Q: What does LAK on r²SCAN geometries give for a Ga atom (neighbours O at 1.82, 1.86 and 1.96 Å; nearest metal In at 2.84 Å; 2.68 Å from the defect) with the most spin in its sphere at an O vacancy holding one H (charge 0; as H on metal; the missing O was bonded to 2 In and 1 Ga; nearest metals In at 1.9 Å, In at 2.0 Å, Ga at 2.7 Å, In at 3.4 Å and In at 3.6 Å) in amorphous In-Ga oxide (In:Ga = 2:1) (remark: not checked against measurements; a learned potential made the glass; it may ionize in a larger cell; the isotropic part lacks core polarization; this form is never the stable one in HSE06)?
A: The Fermi contact term of the ⁶⁹Ga nucleus is 2349 MHz, the smallest-magnitude principal value of the ⁶⁹Ga hyperfine tensor is 2267 MHz, the intermediate-magnitude ⁶⁹Ga A-tensor principal component is 2267 MHz and the principal ⁶⁹Ga HFCC (largest in magnitude) is 2512 MHz.

Task: estimate the r2SCAN result for a Ga atom (neighbours O at 1.83, 1.87 and 1.95 Å; nearest metal Ga at 2.76 Å; 1.83 Å from the defect) with the most spin in its sphere at an O vacancy (charge +1; the missing O was bonded to 3 In and 1 Ga; nearest metals Ga at 1.8 Å, In at 2.3 Å, In at 2.5 Å, In at 2.7 Å and Ga at 3.3 Å) in low-density a-InGaZnO$_4$ (ρ = 5.53 g/cm³) (remark: not checked against measurements; a learned potential made the glass; this method's Ga and In couplings were 30 to 70% too small in two measured radicals; the isotropic part lacks core polarization; this form is never the stable one in HSE06).
Answer: Fermi contact term of the ⁶⁹Ga nucleus 2850 MHz, smallest-magnitude principal value of the ⁶⁹Ga hyperfine tensor 2772 MHz, intermediate-magnitude ⁶⁹Ga A-tensor principal component 2775 MHz and principal ⁶⁹Ga HFCC (largest in magnitude) 3002 MHz

Task: estimate the LAK on r²SCAN geometries result for a Ga atom (neighbours O at 1.84, 1.85, 1.89 and 1.91 Å; nearest metal Ga at 3.01 Å; 4.41 Å from the defect) at an O vacancy holding one H (charge 0; as H on metal; the missing O was bonded to 3 Ga; nearest metals Ga at 1.8 Å, Ga at 1.8 Å, Ga at 2.5 Å, Ga at 3.1 Å and Ga at 3.4 Å) in amorphous Ga$_2$O$_3$ (remark: not checked against measurements; a learned potential made the glass; the isotropic part lacks core polarization; this form is never the stable one in HSE06).
Answer: Fermi contact term of the ⁶⁹Ga nucleus 89.0 MHz, smallest-magnitude principal value of the ⁶⁹Ga hyperfine tensor 84.0 MHz, intermediate-magnitude ⁶⁹Ga A-tensor principal component 85.0 MHz and principal ⁶⁹Ga HFCC (largest in magnitude) 97.0 MHz

Task: estimate the LAK on r²SCAN geometries result for a Ga atom (neighbours O at 1.83, 1.84, 1.89 and 1.92 Å; nearest metal Ga at 2.73 Å; 2.02 Å from the defect) at an O vacancy (charge +1; the missing O was bonded to 1 In and 2 Ga; nearest metals In at 1.7 Å, Ga at 2.0 Å, Ga at 2.0 Å, Ga at 3.6 Å and Ga at 3.8 Å) in a-In–Ga–Zn–O with cation ratio In:Ga:Zn = 1:2:1 (remark: not checked against measurements; a learned potential made the glass; the isotropic part lacks core polarization; this form is never the stable one in HSE06).
Answer: Fermi contact term of the ⁶⁹Ga nucleus 28.4 MHz, smallest-magnitude principal value of the ⁶⁹Ga hyperfine tensor 20.0 MHz, intermediate-magnitude ⁶⁹Ga A-tensor principal component 22.1 MHz and principal ⁶⁹Ga HFCC (largest in magnitude) 43.2 MHz